Calculated properties

Compound, Space group, Functional, Elastic tensor component C11 [GPa], Elastic tensor component C12 [GPa], Elastic tensor component C13 [GPa], Elastic tensor component C33 [GPa], Elastic tensor component C44 [GPa]
Nb2Mo2AlC3, P63/mmc, r²SCAN, 448, 143, 140, 383, 105